DFT results

trigonal Sn2PtSe6 [P-31m]
functional: vdW-DF2
bulk modulus B: 26 GPa

Rb3Lu2ScPo6 [C2/m]
functional: r2SCAN
bulk modulus B: 28 GPa

monoclinic ordered Mg0.25Cd0.5Zn0.25S0.75Te0.25 [Pm]
functional: PET-MAD-S 1.6 (machine-learned potential)
bulk modulus B: 55 GPa

monoclinic ordered Sr2Si0.5Ge0.5O4 [Pc]
functional: SevenNet-0+D3(BJ) (machine-learned potential)
bulk modulus B: 85 GPa

tetragonal ReW2Ni12 [I4/m]
functional: MACE-MPA-0 (machine-learned potential)
bulk modulus B: 237 GPa

tetragonal Rb2K2Mg4BiSb3 [I4mm]
functional: PET-OMAD-S (machine-learned potential)
bulk modulus B: 20 GPa

trigonal W2Mo4C5Si [P3m1]
functional: HSE06
bulk modulus B: 359 GPa

YSc4 [I4/m]
functional: PBEsol
bulk modulus B: 51 GPa

tetragonal ordered Ta0.75Nb0.25Ni [I4mm]
functional: r2SCAN
bulk modulus B: 222 GPa

cubic YPb3 [Pm-3m]
functional: PBEsol
bulk modulus B: 57 GPa

LiMgH3 [R-3]
functional: PET-OMat-S+D3(BJ) (machine-learned potential)
bulk modulus B: 42 GPa

rhombohedral Ca4NiO6 [R-3c]
functional: PET-OMat-S+D3(BJ) (machine-learned potential)
bulk modulus B: 118 GPa

LaAuSi [P-6m2]
functional: PET-OMat-S (machine-learned potential)
bulk modulus B: 84 GPa

IrCoRhAl4 [Amm2]
functional: PBEsol
bulk modulus B: 176 GPa

tetragonal Sc4ZrCu5 [P4/mmm]
functional: PBEsol
bulk modulus B: 103 GPa

rhombohedral ordered OsSi0.75Ge0.25 [R3]
functional: PBEsol
bulk modulus B: 226 GPa